Computed values

intermetallic La₂Pt₆Ga (C2/m) by rMS-RPBEl => density of electronic states g(E) within roughly 0.4 eV on either side of the Fermi level 0.387 states/eV per atom
kappa-Co₃AlC, Si_Al, Si doping level: 12.5% by PBEsol => density of electronic states g(E) within roughly 0.4 eV on either side of the Fermi level 0.727 states/eV per atom
intermetallic Sr₂Ca₂Zn₃ (R-3m), V_Zn× (11-fold site), 28-atom simulation cell by GAM => density of electronic states g(E) within roughly 0.4 eV on either side of the Fermi level 0.850 states/eV per atom
6R-TaSe₂ by r2SCAN => density of electronic states g(E) within roughly 0.4 eV on either side of the Fermi level 0.535 states/eV per atom
AuNi5Te8 (I-4m2), Co substituting for Ni (4-fold site), 1 in 10 by PBEsol => density of electronic states g(E) within roughly 0.4 eV on either side of the Fermi level 0.615 states/eV per atom
Zr₅Ge₃N (P6₃/mcm) by r2SCAN+SOC => density of electronic states g(E) within roughly 0.4 eV on either side of the Fermi level 0.429 states/eV per atom
intermetallic Co₃Ag₂Cu₃ (Cm), Co_Ag× (site 2 of 2), 24-atom simulation cell by LDA => density of electronic states g(E) within roughly 0.4 eV on either side of the Fermi level 1.058 states/eV per atom, spin polarization near the Fermi level -65.92 %, total magnetic moment per cell 16.01 μ_B, largest local spin magnetic moment μ_spin 1.596 μ_B
barium gallium germanide (BaGaGe) (P6₃/mmc) by HSEsol => density of electronic states g(E) within roughly 0.4 eV on either side of the Fermi level 0.371 states/eV per atom